Within r2SCAN+rVV10//rev-vdW-DF2, Ru(cyclo[CCHCHCHCH]) adsorbed on Ru(0001) precovered with 3.9 O per nm² (lateral cell area: 1.02 nm²) (remark: the same calculation in rev-vdW-DF2 missed its lab check on clean surfaces) is found to have an E$_{f}$ [reference phases: Ru(s), CH$_{4}$(g), H$_{2}$(g)] of 7.11 eV and an adsorption energy penalty vs. the clean surface (positive = weaker binding) of 1.20 eV.

Within DD-PBE0, nitrogen incorporated in place of oxygen in an amorphous InGaZnO$_{4}$ network quenched at 3 kelvin per picosecond (averaged across sites, E$_{F}$ at the CBM, relative to half the N$_{2}$ and half the O$_{2}$ energies) (remark: a learned potential made the glass; not checked against measurements, and a related check on crystals missed) is found to have a formation energy at charge +1 of 6.06 eV and a formation energy at charge -1 of 3.36 eV.

Within RPBE//rev-vdW-DF2, Mo(CH3NCH2)(N(CH3)2)3 adsorbed on Mo(321) (remark: the same calculation in rev-vdW-DF2 missed its lab check; some starts fell apart, so it may be short-lived) is found to have a ΔE$_{f}$ [Mo(s), CH$_{4}$(g), NH$_{3}$(g), H$_{2}$(g) reference] of 9.50 eV.